Rb2GeW3O12 (P4332) (ion: H, by: interstitial, directions: 3) was studied in a learned potential (on structures that it relaxed and DFT didn't), where its migration barrier for interstitial H in all three directions, by a learned potential equals 0.81 eV.
Ni3CuN (Pm-3m) was studied in r2SCAN, where its largest atomic moment equals 0.31 μB, its magnetisation equals 0.23 T, its size of the spin polarisation at Fermi level equals 43 % and its lead of parallel spins over the best other order equals 9 meV per magnetic atom.